Q: What does r2SCAN give for Sn$_8$Cd$_3$Be$_4$WP$_{16}$ (space group I$\bar{4}$)?
A: The ΔH$_f$ is -0.14 eV per atom.

Q: What does r2SCAN+U give for Na32Mn7NbO32 (space group P1)?
A: The ΔH$_f$ is -1.80 eV per atom.

Q: What does PBE0 give for kesterite SnZnNa$_2$S$_4$?
A: The ΔH$_f$ is -0.95 eV per atom.

Task: estimate the r2SCAN+rVV10 result for Cu2CdSiS4 (space group Pmn21).
Answer: ΔH$_f$ -0.65 eV per atom

Q: What does r2SCAN+rVV10 give for Tm$_5$Te$_8$ (space group C2/m)?
A: The ΔH$_f$ is -1.50 eV per atom.

Task: estimate the r2SCANh result for Ag$_8$Hf$_4$TaO$_{32}$P$_7$ (space group P1).
Answer: ΔH$_f$ -2.31 eV per atom

Task: estimate the r2SCAN result for TaZr$_{16}$Pb$_{15}$O$_{48}$ (space group P1).
Answer: ΔH$_f$ -2.68 eV per atom

Task: estimate the PBEsol result for Ga$_2$Co$_3$Ta (space group P$\bar{3}$m1).
Answer: ΔH$_f$ -0.35 eV per atom

Q: What does r2SCANh give for Hf$_7$Zn$_{16}$HoO$_{32}$ (space group C2/m)?
A: The ΔH$_f$ is -2.47 eV per atom.

Q: What does r2SCAN give for Cu2CdSnTe2S2 (space group Fmm2)?
A: The ΔH$_f$ is -0.36 eV per atom.

Task: estimate the r2SCAN+U result for MoCeO$_4$ (space group C2/c).
Answer: ΔH$_f$ -2.88 eV per atom

Task: estimate the r2SCAN result for TbCu2In (space group Fm-3m).
Answer: ΔH$_f$ -0.38 eV per atom

Q: What does r2SCAN give for Cu$_2$GeTeS$_2$ (space group Cc)?
A: The ΔH$_f$ is -0.30 eV per atom.

Task: estimate the r2SCAN+U result for CsNiFeF6 (space group Imma).
Answer: ΔH$_f$ -2.69 eV per atom

Q: What does r2SCAN give for Mn$_2$MoB$_4$ (space group Immm)?
A: The ΔH$_f$ is -0.45 eV per atom.

Q: What does r2SCAN+rVV10 give for Zr$_3$HfC$_2$ (space group R$\bar{3}$m)?
A: The ΔH$_f$ is -0.76 eV per atom.

Task: estimate the r2SCAN result for NbZr$_7$C$_8$ (space group Fm$\bar{3}$m).
Answer: ΔH$_f$ -0.97 eV per atom

Task: estimate the r2SCAN result for Be$_4$CaSrN$_4$ (space group P$\bar{3}$m1).
Answer: ΔH$_f$ -1.06 eV per atom

Q: What does r2SCAN give for the erbium rhodium germanide ErRh3Ge7 (space group R-3c)?
A: The ΔH$_f$ is -0.51 eV per atom.

Task: estimate the r2SCAN result for behierite (TaBO$_4$).
Answer: ΔH$_f$ -2.93 eV per atom

Task: estimate the r2SCANh result for Ti8SiO3(CO3)15 (space group P1).
Answer: ΔH$_f$ -2.04 eV per atom

Task: estimate the HSEsol result for Aurivillius-phase Ta$_2$Bi$_2$CaO$_9$ (space group Cmc2$_1$).
Answer: ΔH$_f$ -2.50 eV per atom

Q: What does r2SCAN+U give for Cu$_8$CaBa$_{15}$O$_{24}$ (space group C2)?
A: The ΔH$_f$ is -2.25 eV per atom.

Task: estimate the r2SCAN+rVV10 result for B-type Y$_2$O$_3$.
Answer: ΔH$_f$ -3.90 eV per atom
Measurements on Y2O3 (Ia-3) find a formation enthalpy of -1907 kJ/mol (298 K).